Computed values

Compound & Symmetry & Theory & Result \\
\hline
Mg2CoRhNi4C2 & I4/mmm & GGA-PBEsol & D$_{calc}$ 7.058 g/cc; average nearest-neighbor distance 2.047 angstrom; lattice parameter a 5.365 angstrom; cell parameter along the c axis 7.671 angstrom; Co–neighbour distance averaged over the 2 closest atoms 1.835 angstrom; Rh–neighbour distance averaged over the 2 closest atoms 2.000 angstrom \\
Ag$_3$PtAu$_2$ & C2, no. 5 & r²SCAN & D$_{calc}$ 14.93 g/cc; average nearest-neighbor distance 2.854 angstrom; lattice parameter a 4.996 angstrom; lattice parameter b 8.646 angstrom; cell parameter along the c axis 5.014 angstrom; angle β between the conventional lattice vectors a and c 110.4 ° \\
Na$_6$CuAgO$_4$ & R-3, no. 148 & GGA-PBE & D$_{calc}$ 3.246 g/cc; average nearest-neighbor distance 2.119 angstrom; lattice parameter a 6.841 angstrom; cell parameter along the c axis 14.14 angstrom; Cu–neighbour distance averaged over the 2 closest atoms 1.818 angstrom; Ag–neighbour distance averaged over the 2 closest atoms 2.017 angstrom \\
Fe4Co2NiPd & Pmma & GGA-PBEsol & D$_{calc}$ 9.207 g/cc; average nearest-neighbor distance 2.485 angstrom; lattice parameter a 5.100 angstrom; lattice parameter b 3.515 angstrom; cell parameter along the c axis 10.19 angstrom; Ni–neighbour distance averaged over the 12 closest atoms 2.517 angstrom \\
YSc$_2$Al$_3$N$_6$ & Cm, no. 8 & r²SCAN & D$_{calc}$ 4.322 g/cc; average nearest-neighbor distance 2.006 angstrom; lattice parameter a 16.34 angstrom; lattice parameter b 3.128 angstrom; cell parameter along the c axis 5.361 angstrom; angle β between the conventional lattice vectors a and c 105.4 ° \\
Pt$_2$GeSi & P2$_1$/m, no. 11 & GGA-PBE & D$_{calc}$ 12.60 g/cc; average nearest-neighbor distance 2.459 angstrom; lattice parameter a 5.741 angstrom; lattice parameter b 3.673 angstrom; cell parameter along the c axis 6.134 angstrom; angle β between the conventional lattice vectors a and c 90.34 ° \\
SiS$_2$O$_6$ & P2$_1$/c, no. 14 & r²SCAN & D$_{calc}$ 2.855 g/cc; average nearest-neighbor distance 1.569 angstrom; lattice parameter a 4.774 angstrom; lattice parameter b 6.583 angstrom; cell parameter along the c axis 8.410 angstrom; angle β between the conventional lattice vectors a and c 124.1 ° \\
Mg$_6$CdHgZn$_4$O$_{12}$ & P1, no. 1 & GGA-PBEsol & D$_{calc}$ 5.010 g/cc; average nearest-neighbor distance 1.987 angstrom; lattice parameter a 6.224 angstrom; lattice parameter b 6.224 angstrom; cell parameter along the c axis 8.833 angstrom; Cd–neighbour distance averaged over the 4 closest atoms 2.181 angstrom \\
monoclinic InGaAl2Se5S & Pm & GGA-PBEsol & D$_{calc}$ 4.368 g/cc; average nearest-neighbor distance 2.389 angstrom; lattice parameter a 6.060 angstrom; lattice parameter b 3.804 angstrom; cell parameter along the c axis 10.97 angstrom; angle β between the conventional lattice vectors a and c 90.25 ° \\
KRbAl$_2$Ge$_2$O$_8$ & P3, no. 143 & GGA-PBE & D$_{calc}$ 3.283 g/cc; average nearest-neighbor distance 1.943 angstrom; lattice parameter a 5.367 angstrom; cell parameter along the c axis 9.160 angstrom; Rb–neighbour distance averaged over the 9 closest atoms 3.077 angstrom; K–neighbour distance averaged over the 9 closest atoms 3.066 angstrom \\
Al$_5$PSb$_3$As & Cm, no. 8 & GGA-PBEsol & D$_{calc}$ 3.874 g/cc; average nearest-neighbor distance 2.494 angstrom; lattice parameter a 21.76 angstrom; lattice parameter b 4.192 angstrom; cell parameter along the c axis 5.919 angstrom; angle β between the conventional lattice vectors a and c 105.8 ° \\
NaLaZr$_2$O$_6$ & I-42m, no. 121 & r²SCAN & D$_{calc}$ 5.391 g/cc; lattice parameter a 5.701 angstrom; Zr–neighbour distance averaged over the 6 closest atoms 2.091 angstrom \\